[HSE] Li2SrTiO4 (P63cm): volume = 13 Å³/atom
[r²SCANh] Ra2AcTaO6 (#1): net moment = 0.0 μB/atom
[GW (G0W0@r²SCAN)] B14Se5 (#8), start: r²SCAN: calculated band gap = 3.3 eV
[HSE] SrCeN2 (P4/nmm): calculated least direct gap = 0.98 eV
[PBEsol+DMFT at 600 K, paramagnetic] Co2(OH)3Br (#166): largest instantaneous local moment along one axis by DMFT = 2.90 μB, paramagnet's largest lasting local moment along one axis by DMFT = 2.9 μB, gap of the paramagnet by DMFT = 4.2 eV
[HSE] LiVCl3 (#182): energy of formation = -1.9 eV/atom
[vdW-DF-cx] SnSe (#156): density = 5.79 g/cm³, energy above competing phases = 103 meV/atom, states at Fermi level = 0.11 per eV per atom; vs measured: SnSe (Pnma): density = 6.13 g/cm³
[r²SCAN+D4] LiOH·3H2O (#1): net moment = 0.0 μB/atom